Computed values

CaPbS2 (space group R-3m)
functional: DFT (PBE)
average electron effective mass: 0.27 m0

ordered Ga₀.₇₅Al₀.₁₂₅In₀.₁₂₅N (space group Cm)
functional: DFT-LDA
average electron effective mass: 0.17 m0

Pb2TiSnO6 (space group Fm-3m)
functional: DFT-LDA
average electron effective mass: 0.29 m0

InAlGaSbAs₂ (space group C2)
functional: r2SCAN meta-GGA
average electron effective mass: 0.05 m0

ordered AlSe₀.₅S₀.₅ (space group P6₃mc), two-dimensional crystal, N = 3 layers
functional: PBEsol+D3(BJ)
remark: doubtful
average electron effective mass: 0.47 m0

Ga4AlPAs4 (space group Imm2)
functional: r2SCAN meta-GGA
average electron effective mass: 0.09 m0

Ga₆P₅N (space group P31m)
functional: WC
average electron effective mass: 0.10 m0

ordered MoSe₁.₅Te₀.₅ (space group Cm)
functional: DFT-LDA
remark: doubtful
average electron effective mass: 0.53 m0

Mg₄H₂O₅ (space group P3̄m1), two-dimensional crystal, N = 2 layers
functional: r2SCAN+rVV10
average electron effective mass: 0.92 m0

ordered NaCl₀.₆Br₀.₄ (space group C2/m)
functional: DFT (PBEsol)
average electron effective mass: 0.35 m0

MnSnCl₆ (space group R3)
functional: rev-vdW-DF2
average electron effective mass: 1.13 m0

WTeO₆ (space group P2₁)
functional: DFT (PBE)
average electron effective mass: 0.67 m0